crystal  space group  case  method  remark  result
anatase TiO2 co-doped with 1 In and 1 V on Ti sites per 16 formula units  -  lowest arrangement found, stress-free, space group P1  r²SCAN+rVV10  not checked against measurements  mean titanium–ligand distance 1.942 Å; d_min of Ti bonds 1.782 Å; Ti-site ECoN 5.8; maximum titanium offset with respect to its site in the ideal structure 0.25 Å; mean vanadium–ligand distance 1.810 Å; d_min of V bonds 1.654 Å
non-polar orthorhombic (Pbcn) HfO2 with La on 12.5% of the cation sites and compensating vacancies on 3.12% of the O sites, with the dopants filling adjacent cation planes in turn, normal to the polar phase's c axis  -  stress-free, Hf28La4O62 cell  r²SCAN+rVV10  not checked against measurements  shortest lattice parameter of the pseudocubic cell 5.016 Å; intermediate pseudocubic lattice constant 5.224 Å; longest cell edge in the pseudocubic setting 5.572 Å
OH-terminated α-Al2O3(0001) with 15.3 bridging OH nm⁻²  -  band of the C-C stretch of CH bonded to two C and Ru (mixed with the bend of CH bonded to two C and Ru; the lower in wavenumber of 2 such; 2 modes per cell) at the reacting site after the step O-H* + Ru(EtCp)2 → O-Ru(EtCp)* + EtCpH, 1.4 nm² cell  PBEsol  not checked against measurements; the product may have lower forms  infrared intensity per cell for polarization perpendicular to the surface 0.1 km/mol
quartz (SiO2)  P3221  Mg–Cu defect pair (Mg(Si)–Cu(i)), charge +2, spin 3/2, about C1 symmetry, nucleus: Cu with 3 O at 1.85 to 1.94 Å, part of the defect, 3.95 Å from the atom with the most spin  HSE06  transition-metal guests' couplings missed their lab check; much of the isotropic part may be the PAW potential's error; the orbital term is left out, and may be large  ⁶³Cu HFC principal component of least magnitude -6.51 MHz; middle-magnitude principal ⁶³Cu HFCC 84.0 MHz; principal value of A(⁶³Cu) with the largest magnitude -241 MHz; core-polarization contribution to the isotropic hyperfine coupling constant of ⁶³Cu -76.7 MHz
Si3H8* → SiH3SiH2SiH2* + H* on Cl-precovered, Si-terminated tetragonal WSi2(112) (8.0 Cl/nm²)  -  1.24 nm² cell  RPBE//rev-vdW-DF2  the layer has a lower arrangement that the search missed; the surface itself rearranges; counts from the reactant's rearranged layer; the top may be too high, as its layer is in a higher form than the reactant's; may include a further rebuilding of the surface; any barrier to entering the layer is left out  transition-state energy referenced to the vapour-phase reactant 1.86 eV
amorphous InGaO_x (In/Ga = 3/1)  -  O atom (bonded to 2 In and 1 Ga at 1.81 to 2.13 Å), defect-free, quenched sample 7  r2SCAN  such values missed their lab check; a learned potential made the glass  C_Q (e²qQ/h) of ¹⁷O 4.96 MHz; electric-field-gradient (EFG) asymmetry η 0.20
monoclinic ZrO2  -  Si–Si defect pair (Si(Zr)–Si(Zr)), charge -1, spin 1/2, about C1 symmetry, nucleus: Zr with 7 O at 2.07 to 2.26 Å, 3.37 Å from the atom with the most spin  PBEsol on HSE06 geometries  hardly checked against measurements for such a metal; this charge is never the stable one; much of the isotropic part may be the PAW potential's error; the isotropic part is numerically unsure by about 3 MHz; the orbital term is left out, and may be large; the isotropic part lacks core polarization  a_iso(⁹¹Zr) 15.4 MHz
cyclo[CH2CH2CH2CH2CH2] adsorbate on the Al/Cu-terminated (101) surface of the θ phase of CuAl2  -  -  rev-vdW-DF2  this method missed its lab check  Ead (negative = bound) -0.38 eV; formation energy with CH4(g) and H2(g) as reference states 3.08 eV